DFT results

The etch step *RuF + *F → RuF2(g) (the Ru is an adatom, and takes F from the terrace) on (110) RuAl with 1.0 F nm⁻² on its terrace (1.00 nm^2 surface supercell) was studied in r2SCAN+rVV10 (remark: not checked against measurements; r2SCAN+rVV10's magnetism here may be an artefact; the product is barely a minimum), where its ΔE to the adsorbed final state, prior to desorption equals 1.02 eV.
the elementary step NH3* ⟶ NH2* + H* on an Ir(111) surface precovered with hexafluoroacetylacetonate at 1.9 nm⁻² (1.61 nm² cell, hfac: hexafluoroacetylacetonate) was studied in RPBE//rev-vdW-DF2 (remark: not checked against measurements; the layer rearranges into a higher form than its reference, and a lower one may exist), where its energy change of the surface reaction, each species adsorbed on its own equals 0.85 eV.